First-principles data

At the PET-MAD-S 1.6+D3(BJ) (machine-learned potential) level, Y<sub>3</sub>Sc<sub>2</sub>InN<sub>6</sub> (Pm) (+3.6% shear strain between [100] and [010]) shows an energy relative to the unstrained cell of 6.467 meV/atom and a shear stress of 4.440 GPa.

At the SevenNet-0 (machine-learned potential) level, NaAg<sub>2</sub>Br<sub>2</sub>I (P3m1) (+3% biaxial strain in the (11-20) plane, other dimensions held) shows an energy relative to the unstrained cell of 4.692 meV/atom and a mean in-plane stress, positive in tension of 0.708 GPa.

According to EAM (force field), Zr3Ag (Pm-3m) (-1% biaxial strain in the (001) plane) has an energy relative to the unstrained cell of 1.048 meV/atom and a mean in-plane stress, positive in tension of -0.802 GPa.

According to DFT (PBEsol), ordered Si<sub>0.5</sub>Ge<sub>0.5</sub> (Pm) (-1% uniaxial strain along [001]) has an energy relative to the unstrained cell of 0.977 meV/atom and a uniaxial stress, positive in tension of -1.409 GPa.

According to rigid-ion Morse (force field), MnZnO<sub>2</sub> (Pmc2<sub>1</sub>) (-2% biaxial strain in the (001) plane) has an energy relative to the unstrained cell of 4.156 meV/atom and a mean in-plane stress, positive in tension of -2.763 GPa.

At the PET-OMAD-S (machine-learned potential) level, ordered Sc<sub>0.5</sub>Ga<sub>0.5</sub>N (P3m1) (+1% biaxial strain in the (11-20) plane) shows an energy relative to the unstrained cell of 1.963 meV/atom and a mean in-plane stress, positive in tension of 2.481 GPa.

At the DFT (PBEsol) level, InGa<sub>2</sub>Sb<sub>3</sub> (I-4m2) (+1.2% biaxial strain in the (100) plane) shows an energy relative to the unstrained cell of 2.393 meV/atom and a mean in-plane stress, positive in tension of 1.127 GPa.

At the PET-OMAD-S (machine-learned potential) level, Ag<sub>3</sub>In<sub>3</sub>SnSb (Pm) (+2.4% biaxial strain in the (010) plane, other dimensions held) shows an energy relative to the unstrained cell of 9.029 meV/atom and a mean in-plane stress, positive in tension of 2.458 GPa.

At the DFT (PBEsol) level, KGaSe<sub>2</sub> (I-42d) (+0.8% biaxial strain in the (001) plane) shows an energy relative to the unstrained cell of 0.571 meV/atom and a mean in-plane stress, positive in tension of 0.445 GPa.

At the Stillinger-Weber (force field) level, zincblende ZnS (F-43m) (-3.6% biaxial strain in the (001) plane) shows an energy relative to the unstrained cell of 20.21 meV/atom and a mean in-plane stress, positive in tension of -5.422 GPa.

According to DFT (PBE), ordered In<sub>0.5</sub>Ga<sub>0.5</sub>N (P3m1) (+1% uniaxial strain along [0001]) has an energy relative to the unstrained cell of 1.007 meV/atom and a uniaxial stress, positive in tension of 2.430 GPa.

At the rigid-ion Morse (force field) level, Ca<sub>2</sub>CuFeO<sub>4</sub> (P4/mmm) (+3.6% biaxial strain in the (001) plane, other dimensions held) (remark: doubtful: it relaxed to a cell whose proportions differ from the given one's by over 8%) shows an energy relative to the unstrained cell of 42.19 meV/atom and a mean in-plane stress, positive in tension of 15.20 GPa.

At the PET-OMAD-S (machine-learned potential) level, Zr2TiMoN4 (I-4m2) (+2% biaxial strain in the (001) plane, other dimensions held) shows an energy relative to the unstrained cell of 16.32 meV/atom and a mean in-plane stress, positive in tension of 11.24 GPa.

According to RPBE, zincblende AlN (-2% uniaxial strain along [001]) has an energy relative to the unstrained cell of 2.332 meV/atom and a uniaxial stress, positive in tension of -3.365 GPa.

According to MACE-MPA-0+D3(BJ) (machine-learned potential), ordered W<sub>0.75</sub>Mo<sub>0.25</sub>Se<sub>2</sub> (P-6m2) (-1% biaxial strain in the (0001) plane) has an energy relative to the unstrained cell of 2.833 meV/atom and a mean in-plane stress, positive in tension of -2.261 GPa.

At the WC level, zincblende AlAs (+2% biaxial strain in the (111) plane) shows an energy relative to the unstrained cell of 8.825 meV/atom and a mean in-plane stress, positive in tension of 2.949 GPa.

At the PET-OMAD-S (machine-learned potential) level, ZrO2 (Pca21) (+2.4% uniaxial strain along [001], other dimensions held) shows an energy relative to the unstrained cell of 7.468 meV/atom and a uniaxial stress, positive in tension of 8.845 GPa.

According to PET-OMAD-S (machine-learned potential), kesterite-type Cu<sub>2</sub>ZnSnSe<sub>4</sub> (-2% uniaxial strain along [110]) has an energy relative to the unstrained cell of 1.972 meV/atom and a uniaxial stress, positive in tension of -1.368 GPa.

According to PET-OMAD-S (machine-learned potential), SrTiO<sub>3</sub> (P6<sub>3</sub>/mmc) (+1.2% biaxial strain in the (0001) plane) has an energy relative to the unstrained cell of 3.219 meV/atom and a mean in-plane stress, positive in tension of 3.487 GPa.

At the DFT (PBEsol) level, Ca<sub>2</sub>PbSn<sub>5</sub> (Pmmm) (+3% shear strain between [100] and [001]) (remark: doubtful) shows an energy relative to the unstrained cell of 2.467 meV/atom.

According to DFT (PBE), SnSi<sub>6</sub>Ge<sub>7</sub> (C2) (+1% biaxial strain in the (100) plane) (remark: doubtful: it includes the strain energy of another functional's geometry) has an energy relative to the unstrained cell of -2.999 meV/atom.

At the GFN1-xTB (tight binding) level, Ga3AlP2As2 (Cm) (+0.75% uniaxial strain along [001]) shows an energy relative to the unstrained cell of 0.327 meV/atom and a uniaxial stress, positive in tension of 0.630 GPa.

At the CHGNet 0.3.0 (machine-learned potential) level, MnFeNi2 (I-4m2) (+1.2% biaxial strain in the (001) plane) (remark: not the ground state) shows an energy relative to the unstrained cell of 0.789 meV/atom and a mean in-plane stress, positive in tension of 0.801 GPa.

According to r2SCAN meta-GGA, Ti<sub>2</sub>Pt<sub>2</sub>GeSi (Pmn2<sub>1</sub>) (+1% uniaxial strain along [010], other dimensions held) has an energy relative to the unstrained cell of 1.119 meV/atom and a uniaxial stress, positive in tension of 2.616 GPa.